crystal & space group & theory & remark & maximum zone-center phonon frequency (no LO-TO splitting) [1/cm] \\
\hline
tetragonal TiNiSi$_{4}$ & P4/mmm & MACE-MPA-0 (machine-learned potential) & without LO-TO splitting & 344 \\
trigonal TaMoN$_{2}$ & P$\bar{3}$m1 & DFT (PBEsol) & without LO-TO splitting & 605 \\
monoclinic ordered PbS$_{0.8}$Se$_{0.2}$ & C2/m & MACE-MPA-0 (machine-learned potential) & without LO-TO splitting & 214 \\
rhombohedral MoSiC$_{2}$ & R3m & DFT (PBE) & without LO-TO splitting & 771 \\